With r2SCAN, we obtain for AuGe5Se4 (I4/mmm) a unscreened plasma energy of free electrons of 4.71 eV, a least unscreened plasma energy over polarisations of 4.45 eV, a lowest plasmon of 7.79 eV, a plasmonic quality −ε1/ε2 at 633 nm of 0.10, a sunlight absorbed by an opaque piece of 33 % and a daylight through a 10 nm film of 9 %.

In the lab, CrO2 (rutile, P42/mnm) shows a plasma energy of 2 eV (film, approximate, decoupled (unscreened) plasma energy, optical reflectivity). Calculations on rutile-type chromium dioxide with r2SCAN+U yield a unscreened plasma energy of free electrons of 2.06 eV, a least unscreened plasma energy over polarisations of 1.80 eV, a lowest plasmon of 10.31 eV, a sunlight absorbed by an opaque piece of 68 %, a daylight through a 10 nm film of 81 % and a width of hyperbolic range of 0.00 eV.

With r2SCAN, we obtain for Y2GaSn (Amm2) a unscreened plasma energy of free electrons of 3.38 eV, a least unscreened plasma energy over polarisations of 2.00 eV, a lowest plasmon of 13.52 eV, a sunlight absorbed by an opaque piece of 53 %, a daylight through a 10 nm film of 31 % and a width of hyperbolic range of 0.00 eV.

Calculations on MgPt2Al5 (Immm) with r2SCAN yield a unscreened plasma energy of free electrons of 5.43 eV, a least unscreened plasma energy over polarisations of 4.85 eV, a lowest plasmon of 17.28 eV, a plasmonic quality −ε1/ε2 at 633 nm of 0.35, a sunlight absorbed by an opaque piece of 36 % and a daylight through a 10 nm film of 24 %.

With r2SCAN, we obtain for MoMnCo4 (F-43m) a unscreened plasma energy of free electrons of 3.14 eV, a lowest plasmon of 9.63 eV, a sunlight absorbed by an opaque piece of 37 %, a daylight through a 10 nm film of 15 % and a mean interband ε2 from 800 to 2500 nm of 60.

With r2SCAN, we obtain for ScPd2Bi (Fm-3m) a unscreened plasma energy of free electrons of 3.40 eV, a lowest plasmon of 12.27 eV, a plasmonic quality −ε1/ε2 at 633 nm of 0.39, a sunlight absorbed by an opaque piece of 46 %, a daylight through a 10 nm film of 35 % and a mean interband ε2 from 800 to 2500 nm of 30.

With r2SCAN, we obtain for Ca4Au3Sn (R-3m) a unscreened plasma energy of free electrons of 4.54 eV, a lowest plasmon of 11.39 eV, a plasmonic quality −ε1/ε2 at 633 nm of 1.4, a sunlight absorbed by an opaque piece of 33 %, a daylight through a 10 nm film of 49 % and a width of hyperbolic range of 0.00 eV.

Calculations on Fr2TlAuCl6 (Fm-3m) with r2SCAN+rVV10 yield a unscreened plasma energy of free electrons of 1.87 eV, a lowest plasmon of 2.33 eV, a width of clear window above plasmon of 1.23 eV, a plasmonic quality −ε1/ε2 at 633 nm of 0.34, a sunlight absorbed by an opaque piece of 70 % and a daylight through a 10 nm film of 83 %.

Calculations on CaCoSn3 (I4mm) with r2SCAN yield a unscreened plasma energy of free electrons of 3.52 eV, a least unscreened plasma energy over polarisations of 3.26 eV, a lowest plasmon of 13.93 eV, a plasmonic quality −ε1/ε2 at 633 nm of 0.24, a sunlight absorbed by an opaque piece of 41 % and a daylight through a 10 nm film of 26 %.

With r2SCAN, we obtain for LaSb2O6 (P-31m) a unscreened plasma energy of free electrons of 1.92 eV, a least unscreened plasma energy over polarisations of 0.16 eV, a lowest plasmon of 1.04 eV, an interband onset of 1.77 eV, a width of clear window above plasmon of 0.72 eV and a sunlight absorbed by an opaque piece of 83 %.

Calculations on Mg14ZnBi (Amm2) with r2SCAN yield a unscreened plasma energy of free electrons of 4.73 eV, a least unscreened plasma energy over polarisations of 4.48 eV, a lowest plasmon of 11.34 eV, a plasmonic quality −ε1/ε2 at 633 nm of 2.0, a sunlight absorbed by an opaque piece of 14 % and a daylight through a 10 nm film of 19 %.

With r2SCAN, we obtain for Sr2MgOsO6 (I4/m) a unscreened plasma energy of free electrons of 1.92 eV, a lowest plasmon of 0.95 eV, a width of clear window above plasmon of 1.54 eV, a sunlight absorbed by an opaque piece of 79 %, a daylight through a 10 nm film of 87 % and a width of hyperbolic range of 0.00 eV.

Calculations on YIrH5 (Immm) with r2SCAN yield a unscreened plasma energy of free electrons of 4.00 eV, a least unscreened plasma energy over polarisations of 0.77 eV, a lowest plasmon of 2.64 eV, an interband onset of 1.53 eV, a width of clear window above plasmon of 0.00 eV and a sunlight absorbed by an opaque piece of 61 %.

With r2SCAN+rVV10, we obtain for Zr4SnTe5 (C2/m) a unscreened plasma energy of free electrons of 2.93 eV, a least unscreened plasma energy over polarisations of 1.78 eV, a lowest plasmon of 16.79 eV, a sunlight absorbed by an opaque piece of 57 %, a daylight through a 10 nm film of 37 % and a width of hyperbolic range of 0.00 eV.

Calculations on PdPtZn4 (C2/m) with r2SCAN yield a unscreened plasma energy of free electrons of 7.65 eV, a least unscreened plasma energy over polarisations of 6.03 eV, a lowest plasmon of 14.18 eV, a plasmonic quality −ε1/ε2 at 633 nm of 1.2, a sunlight absorbed by an opaque piece of 29 % and a daylight through a 10 nm film of 41 %.

Calculations on Sr2Pt3CuAl4 (P-4m2) with r2SCAN yield a unscreened plasma energy of free electrons of 4.66 eV, a least unscreened plasma energy over polarisations of 3.45 eV, a lowest plasmon of 13.71 eV, a plasmonic quality −ε1/ε2 at 633 nm of 0.85, a sunlight absorbed by an opaque piece of 30 % and a daylight through a 10 nm film of 33 %.

Calculations on TaNbC (C2/m) with r2SCAN yield a unscreened plasma energy of free electrons of 3.41 eV, a least unscreened plasma energy over polarisations of 3.27 eV, a lowest plasmon of 22.17 eV, a sunlight absorbed by an opaque piece of 46 %, a daylight through a 10 nm film of 22 % and a width of hyperbolic range of 0.00 eV.

With r2SCAN, we obtain for PdAuSe4 (C2/m) a unscreened plasma energy of free electrons of 4.91 eV, a least unscreened plasma energy over polarisations of 3.04 eV, a lowest plasmon of 18.42 eV, a plasmonic quality −ε1/ε2 at 633 nm of 0.70, a sunlight absorbed by an opaque piece of 28 % and a daylight through a 10 nm film of 22 %.

With r2SCAN, we obtain for VCoNiPt (Pmmm) a unscreened plasma energy of free electrons of 4.19 eV, a least unscreened plasma energy over polarisations of 4.04 eV, a lowest plasmon of 22.60 eV, a plasmonic quality −ε1/ε2 at 633 nm of 0.07, a sunlight absorbed by an opaque piece of 34 % and a daylight through a 10 nm film of 8 %.

With r2SCAN, we obtain for Cu3Ag3Zn2 (Pm) a unscreened plasma energy of free electrons of 7.89 eV, a least unscreened plasma energy over polarisations of 7.18 eV, a plasmonic quality −ε1/ε2 at 633 nm of 3.2, a sunlight absorbed by an opaque piece of 16 %, a daylight through a 10 nm film of 42 % and a width of hyperbolic range of 0.00 eV.

With r2SCAN, we obtain for NiIr2 (Immm) a unscreened plasma energy of free electrons of 6.33 eV, a least unscreened plasma energy over polarisations of 5.68 eV, a plasmonic quality −ε1/ε2 at 633 nm of 0.61, a sunlight absorbed by an opaque piece of 23 %, a daylight through a 10 nm film of 10 % and a width of hyperbolic range of 0.00 eV.

With r2SCAN, we obtain for Na3PdH4 (Pmn21) a unscreened plasma energy of free electrons of 2.73 eV, a least unscreened plasma energy over polarisations of 1.76 eV, a lowest plasmon of 2.70 eV, an interband onset of 1.02 eV, a width of clear window above plasmon of 0.45 eV and a plasmonic quality −ε1/ε2 at 633 nm of 0.19.

With r2SCAN, we obtain for Bi2ZnF11 (Ibam) a unscreened plasma energy of free electrons of 2.06 eV, a least unscreened plasma energy over polarisations of 1.41 eV, a lowest plasmon of 1.43 eV, a width of clear window above plasmon of 1.01 eV, a sunlight absorbed by an opaque piece of 76 % and a daylight through a 10 nm film of 93 %.

With r2SCAN, we obtain for BaAu2In5 (C2/m) a unscreened plasma energy of free electrons of 4.56 eV, a least unscreened plasma energy over polarisations of 4.06 eV, a lowest plasmon of 10.69 eV, a plasmonic quality −ε1/ε2 at 633 nm of 0.57, a sunlight absorbed by an opaque piece of 31 % and a daylight through a 10 nm film of 18 %.